First-principles data

Within TPSS, P replacing Ge (site 2 of 2) in Si4CGe3 [Amm2, orthorhombic] (1 out of 12) is found to have an electronic density of states near the Fermi level (within about 0.4 eV) of 0.127 states/eV per atom. B replacing C (site 3 of 3) in Hf3W3C5 [Cm, monoclinic] (doped with 20% boron) was studied in LDA, where its electronic density of states near the Fermi level (within about 0.4 eV) equals 0.286 states/eV per atom. Hg replacing Cu in half-Heusler MgCuSb [F-43m, cubic] (1 out of 8) was studied in PBEsol, where its electronic density of states near the Fermi level (within about 0.4 eV) equals 0.172 states/eV per atom. S replacing C (site 3 of 3) in GeSi8C3 [P3m1, trigonal] (1 out of 9) was studied in PBEsol, where its electronic density of states near the Fermi level (within about 0.4 eV) equals 0.197 states/eV per atom.